Simulation summary

We ran r2SCAN+rVV10 with HSE06 band edges on Al-site La in cubic Al4Sb3As [P-43m, No. 215] (alloy with an ordered atomic arrangement) (remark: not converged with the cell's size; spin-orbit coupling matters here, and is left out; less sure for a partly filled d or f shell; a charge may not be stable) and found that its donor level (0/+) above Ev is 0.05 eV and its donor level (0/+) below Ec is 1.37 eV.